DFT results

LiUN2 (space group I41/amd), at 300 K by r²SCAN => frequency below which phonons contribute 50% of κL in 100 nm grains 79 1/cm, frequency below which phonons contribute 90% of κL in 100 nm grains 328 1/cm
CaSnIrO6 (space group P-31c, no. 163), at 300 K by r²SCAN => frequency below which phonons contribute 50% of κL in 100 nm grains 79 1/cm, frequency below which phonons contribute 90% of κL in 100 nm grains 181 1/cm
MnPS3 (space group R-3), at 600 K by r2SCAN+rVV10 => frequency below which phonons contribute 50% of κL in 100 nm grains 58 1/cm, frequency below which phonons contribute 90% of κL in 100 nm grains 112 1/cm
Ba2MnHfSe5 (space group Cmc21, no. 36), at 600 K by r2SCAN+rVV10 => frequency below which phonons contribute 50% of κL in 100 nm grains 35 1/cm, frequency below which phonons contribute 90% of κL in 100 nm grains 92 1/cm
ZnScCrO4 (space group Imma), at 600 K by r2SCAN+U => frequency below which phonons contribute 50% of κL in 100 nm grains 96 1/cm, frequency below which phonons contribute 90% of κL in 100 nm grains 247 1/cm
Bi2NiAlO6 (space group R3), at 600 K by r2SCAN+U => frequency below which phonons contribute 50% of κL in 100 nm grains 51 1/cm, frequency below which phonons contribute 90% of κL in 100 nm grains 223 1/cm
Dy2O2S (space group P-3m1, no. 164), at 300 K by r²SCAN => frequency below which phonons contribute 50% of κL in 100 nm grains 92 1/cm, frequency below which phonons contribute 90% of κL in 100 nm grains 184 1/cm
Mg2GaCr3S8 (space group R-3m, no. 166), at 300 K by r²SCAN => frequency below which phonons contribute 50% of κL in 100 nm grains 75 1/cm, frequency below which phonons contribute 90% of κL in 100 nm grains 229 1/cm
LaV(PO4)2 (space group C2, no. 5), at 300 K by r2SCAN+U => frequency below which phonons contribute 50% of κL in 100 nm grains 96 1/cm, frequency below which phonons contribute 90% of κL in 100 nm grains 398 1/cm
SrNi2O4 (space group P21/m, no. 11), at 600 K by r2SCAN+U => frequency below which phonons contribute 50% of κL in 100 nm grains 98 1/cm, frequency below which phonons contribute 90% of κL in 100 nm grains 280 1/cm
Ba3Se4I2 (space group C2/c, no. 15), at 300 K by r2SCAN+rVV10 => frequency below which phonons contribute 50% of κL in 100 nm grains 26 1/cm, frequency below which phonons contribute 90% of κL in 100 nm grains 88 1/cm
Cs4IrO4 (space group C2/m), at 300 K by r²SCAN => frequency below which phonons contribute 50% of κL in 100 nm grains 37 1/cm, frequency below which phonons contribute 90% of κL in 100 nm grains 251 1/cm